Calculated properties

DFT-PBEsol gives an Al adatom on Ru(10-10) a distance to the nearest Ru atom (at its lowest site) of 2.54 Å, a height above the clean surface's outermost atom (at its lowest site) of 1.44 Å, a Bader charge (at its lowest site) of 1.13 e and a magnitude of its Hirshfeld spin moment (at its lowest site) of 0.00 μB.